Computed values

When electron-impact ion-pair formation from gas-phase CF<sub>3</sub>CH=CHCF<sub>3</sub> giving CF<sub>3</sub>CHCHCF<sub>2</sub>⁺ and F⁻ (parent molecule: (E)-1,1,1,4,4,4-hexafluoro-2-butene) is calculated with r²SCAN-D4//ωB97X-D3(BJ) (remark: not checked against measurements), the thermochemical threshold at 0 K is 9.58 eV.
We ran B2GP-PLYP-D3(BJ)//ωB97X-D3(BJ) on the ionizing electron–Cu(NH<sub>2</sub>)<sub>2</sub> collision in the gas phase that yields the Cu(NH<sub>2</sub>) cation, a neutral NH<sub>2</sub> fragment and 2 free electrons (remark: not checked against measurements; the double hybrid and the other functionals disagree) and found that its thermochemical threshold at 0 K is 9.86 eV.
When the gas-phase dissociative ionization e⁻ + MoCl2(PMe3)2 → MoCl2(PMe3)⁺ + PMe3 + 2 e⁻ is calculated with B2GP-PLYP-D3(BJ)//ωB97X-D3(BJ) (remark: not checked against measurements; a ground state's spin is unsure), the thermochemical threshold at 0 K is 8.39 eV.
We ran r²SCAN-D4//ωB97X-D3(BJ) on the gas-phase DI channel e⁻ + SiH<sub>3</sub>(NH<sub>2</sub>) → 2e⁻ + SiH<sub>2</sub>(NH<sub>2</sub>)⁺ + H (remark: not checked against measurements) and found that its thermochemical threshold at 0 K is 10.48 eV.
When the gas-phase ion-pair formation e⁻ + TaHF3 → TaF3⁺ + H⁻ + e⁻ is calculated with r²SCAN-D4//ωB97X-D3(BJ) (remark: not checked against measurements), the thermochemical threshold at 0 K is 10.06 eV.
When the gas-phase reaction e + CH<sub>3</sub>CCl<sub>3</sub> → CCl<sub>3</sub>CH<sub>2</sub> + H⁺ + 2e (parent molecule: 1,1,1-trichloroethane) is calculated with ωB97M-V//ωB97X-D3(BJ), the thermochemical threshold at 0 K is 17.84 eV.
We ran PBE0-D3(BJ)//ωB97X-D3(BJ) on the gas-phase dissociative ionization e⁻ + i-C4H10 → iPr⁺ + CH3 + 2 e⁻ (parent molecule: isobutane) and found that its thermochemical threshold at 0 K is 10.92 eV.
When the gas-phase ion-pair formation e⁻ + Ru(allyl)2(CO)2 → Ru(allyl)2(CO)⁻ + CO⁺ + e⁻ is calculated with PBE0-D3(BJ)//ωB97X-D3(BJ) (remark: not checked against measurements), the thermochemical threshold at 0 K is 14.86 eV.
We ran PBE0-D3(BJ)//ωB97X-D3(BJ) on the gas-phase dissociative ionization e⁻ + VEtCl3 → VEtCl2 + Cl⁺ + 2 e⁻ (remark: not checked against measurements) and found that its thermochemical threshold at 0 K is 16.30 eV.
We ran PBE0-D3(BJ)//ωB97X-D3(BJ) on the ionizing electron–Ge(SiH<sub>3</sub>)<sub>2</sub> collision in the gas phase that yields the Ge(SiH<sub>3</sub>) cation, a neutral SiH<sub>3</sub> fragment and 2 free electrons (remark: not checked against measurements) and found that its thermochemical threshold at 0 K is 10.03 eV.
When the gas-phase dissociative electron attachment e⁻ + Zn(SiH3) → Zn + SiH3⁻ is calculated with ωB97M-V//ωB97X-D3(BJ) (remark: not checked against measurements), the thermochemical threshold at 0 K is -0.82 eV.
We ran r²SCAN-D4//ωB97X-D3(BJ) on the gas-phase dissociative ionization e⁻ + CuCp(OH2) → CuCp + H2O⁺ + 2 e⁻ (remark: not checked against measurements) and found that its thermochemical threshold at 0 K is 13.39 eV.